DFT results

Within DFT (r2SCAN), ScTi7In2C4P2 [Aem2] (far pair) is found to have a shortest distance between the two Sc atoms of 5.685 Å.
Si substituting for Ga (5-fold site) in La2Rh4Ga3Al [C222] (1 in 9) was studied in hybrid DFT (HSE06), where its density of states within about 0.4 eV of the Fermi level equals 0.410 states/eV per atom.
Within r2SCAN+D3(BJ), WMoSe2Te2 [C2/m] is found to have a mean distance from W to its 6 nearest neighbours of 2.626 Å.
Sulfur replacing selenium (SSe) in Y2Ga2Se [R-3m] (1 of 7 replaced) was studied in DFT (r2SCAN), where its substitution energy equals -0.29 eV.
Bi substituting for Ge in Ni5CuGe2 [Pbam] (1 in 8) was studied in DFT (r2SCAN), where its substitution energy equals 2.26 eV.
Within DFT (r2SCAN), a (1 1 0) slab of Hf2Nb2Zn [I4/mmm] (slab thickness = 9.4 Å) is found to have a mean distance to the nearest neighbour of 2.805 Å, a distance between the film's outermost nuclei of 7.183 Å and a shortest distance between two atoms of 2.700 Å.
A (1 0 0) slab of CsCo2S2 [I4/mmm] (slab thickness = 5.6 Å) was studied in DFT (r2SCAN), where its net magnetic moment equals 0.58 μB/atom.
Within MS1, a (11-20) slab of LaAuSi [P-6m2] (slab thickness = 4.3 Å) is found to have a work function of 3.42 eV.
P substituting for Se (site 6 of 6) in WMo3Se6Te2 [Cm] (1 in 12) was studied in HSE06+D3(BJ) (remark: doubtful: it includes the strain energy of another functional's geometry), where its substitution energy equals 1.37 eV.
Within r2SCAN0, Pb substituting for Ga (site 2 of 2) in CaGa4O7 [C2/c] (1 in 8) is found to have a calculated gap between filled and empty levels of 2.002 eV, a net spin moment of the cell of 1 μB and a largest spin moment on one atom of 0.220 μB.
A (1 1 0) slab of Y5Ir4Ni [P4/mmm] (slab thickness = 9.4 Å) was studied in SevenNet-0 (machine-learned potential), where its surface energy equals 1.04 J/m2.
Phosphorus replacing carbon (PC) (site 3 of 3) in Ge3SiC4 [Cm] (1 of 16 replaced) was studied in hybrid DFT (HSE06), where its calculated widest gap near the Fermi level equals 0.374 eV and its calculated gap between filled and empty levels equals 0.000 eV.
Within DFT (r2SCAN), a (1 1 0) slab of SrMgLaIn [F-43m] (slab thickness = 8.4 Å) is found to have a mean distance to the nearest neighbour of 3.395 Å, a distance between the film's outermost nuclei of 6.192 Å and a shortest distance between two atoms of 3.333 Å.
Within HISS, a (1 1 0) slab of Pt4Pd4Bi [I4/mmm] (slab thickness = 12.0 Å) is found to have a work function of 5.46 eV.
A (1 1 0) slab of YTi2Co3 [P4/mmm] (slab thickness = 8.4 Å) was studied in DFT (r2SCAN), where its mean distance to the nearest neighbour equals 2.473 Å, its distance between the film's outermost nuclei equals 7.386 Å and its shortest distance between two atoms equals 2.316 Å.
Lead replacing magnesium (PbMg) in Ba2MgAu [R3m] (1 of 7 replaced) was studied in GAM, where its substitution energy equals -0.20 eV.